DFT results

At the r2SCAN+SOC level, GaAuYMg (F-43m) (uniaxial strain ε = -1% along [110]) shows an energy relative to the unstrained cell of 0.529 meV/atom and a uniaxial stress, positive in tension of -0.824 GPa. At the Stillinger-Weber (force field) level, Zn$_4$Hg$_2$SeTe$_5$ (P3m1) shows an elastic constant C44 of 17.15 GPa, a Poisson's ratio (Hill average) of 0.333, a longitudinal speed of sound in a polycrystal of 3.394 km/s, a transverse speed of sound in a polycrystal of 1.700 km/s and an elastic Debye temperature of 184.5 K. According to r²SCAN, Ta$_3$HfCN$_3$ (Amm2) has a volume of 11.1 Å³ per atom. According to r²SCAN, HgAg$_2$SbTe$_4$ (I-42m) has a density of states within about 0.2 eV of the Fermi level of 0.423 states/eV per atom. At the PBEsol level, Mg3HgS3Se (Cm) shows a hole mass (harmonic mean over directions) of 0.595 m_e, a shear modulus (Hill average) of 16.07 GPa, a Young's modulus (Hill average) of 43.95 GPa, a Poisson's ratio (Hill average) of 0.367 and a longitudinal speed of sound in a polycrystal of 4.448 km/s. At the SevenNet-l3i5 (machine-learned potential) level, rocksalt InTe (under +4.5% shear between [001] and [110]) (remark: without LO-TO splitting) shows a highest zone-center phonon of 89 cm⁻¹. According to BLYP, Mg$_2$PbGeBi$_4$ (I-4) has a density of states within about 0.2 eV of the Fermi level of 0.152 states/eV per atom. At the r²SCAN level, In$_2$YNaCl$_6$ (R3) shows a density of 3.109 g/cm³, a mean distance to the nearest neighbour of 2.756 Å, a lattice constant a of 7.499 Å, a lattice constant c of 18.23 Å and a mean distance from the Cl site to its 4 nearest neighbours of 2.971 Å. According to PET-OMat-S+D3(BJ) (machine-learned potential), Zn2SiGeSe6 (R3) (+1.5% uniaxial strain along [0001]) has a volume of 21.9 Å³ per atom. According to r²SCAN, Tl2CuSbS4 (I-42m) has a formation energy of -0.24 eV per atom. At the PBEsol level, L12 Al$_3$Y shows a volume of 18.8 Å³ per atom. According to PBEsol, NaSrBa$_2$ (F-43m) (cell parameters taken from Ba$_2$SrCa) has a density of states within about 0.2 eV of the Fermi level of 1.492 states/eV per atom, a Drude plasma energy (mean over directions) of 2.769 eV and a resistivity times mean free path, ρλ (mean over directions) of 20.19 10⁻¹⁶ Ω m². At the MS1 level, TaZrCN (P63mc) shows a volume of 11.8 Å³ per atom. According to BEEF-vdW, AgIrLa$_2$ (P2$_1$/m) has a density of states within about 0.4 eV of the Fermi level of 0.778 states/eV per atom. At the r2SCAN+rVV10 level, BiSbSeTe$_2$ (R-3m) shows a lattice constant a of 4.253 Å, a lattice constant c of 61.22 Å, a density of 6.909 g/cm³ and a mean distance to the nearest neighbour of 3.014 Å. According to r²SCAN, CuAuRb$_2$Se$_2$ (C2/m) (remark: without LO-TO splitting) has a highest zone-center phonon of 309 cm⁻¹.